Simulation summary

Formula & Case & Theory & Remark & Result \\
\hline
deposition of solid Mo from gaseous Mo(CH2CHCHCH2)3 and O3 by Mo(CH2CHCHCH2)3 + 8 O3 → Mo + 12 CO2 + 9 H2, with all other species gaseous & - & ωB97M-V with measured sublimation enthalpies & this method missed its lab check & 298 K reaction enthalpy -66.95 eV \\
isolated slab with 8 metal-atom layers built from bulk non-polar Pbcn ZrO2 in the (011) orientation & indexed with a = 5.0 Å, b = 5.6 Å, c = 5.2 Å, coverage of 3 H2O per 38 Å² on each surface & r2SCAN+rVV10 & not checked against measurements; the Pbcn crystal isn't quite a minimum; sensitive to the arrangement of H & cation layer 7 effective coordination number (layers numbered from the higher-vacuum-level side) 5.6; cation layer 8 effective coordination number (layers numbered from the higher-vacuum-level side) 5.6 \\